Simulation summary

GFN1-xTB (tight binding) gives Nb16ZrV (C2/m) an E_mix (ref. Nb8V and Nb8Zr, both I4/mmm) of -24.91 meV/atom.